| Compound | Symmetry | Case | Theory | Remark | Lowest zone-centre optic mode frequency (negative when imaginary) [cm-1] |
|---|---|---|---|---|---|
| MgO4Zn3 | Pmm2, No. 25 | at 10 gigapascals | PBEsol | - | 84.72 |
| InGa5As6 | P3m1 | -3% uniaxial strain along [0001], other dimensions held | MACE-MPA-0+D3(BJ) (machine-learned potential) | - | 31.04 |
| AgAl2Cu | P2/m, No. 10 | (001)-plane biaxial strain: -1.2% | EAM (force field) | doubtful: it relaxed to a cell whose proportions differ from the given one's by over 8% | 89.14 |
| GaSe | - | 2D form | MACE-MPA-0 (machine-learned potential) | - | 56.83 |
| Al2Co5Cu | P3m1, No. 156 | - | EAM (force field) | - | 41.60 |
| NZr | P63/mmc, No. 194 | (11-20) biaxial strain, ε∥ = -1.5%, ε⊥ = 0 | LDA | - | 198.6 |
| CdHgSe2 | P-4m2 | - | PBE | - | 29.07 |
| 1T-Se2Sn | - | ε_[1-100] = +1.5%, uniaxial | LDA | - | 130.0 |
| BrCsI2Sn | P4/mmm, No. 123 | - | LDA | - | -35.01 |
| Co2RuSi6 | P-3m1, No. 164 | - | PET-OMat-S (machine-learned potential) | - | 104.1 |
| GaN3Sc2 | P-3m1, No. 164 | ε_[11-20] = -0.8%, uniaxial | PBEsol | - | 109.0 |
| wurtzite ClCu | P63mc, No. 186 | (0001)-plane biaxial strain: -1% | PBE | - | 35.90 |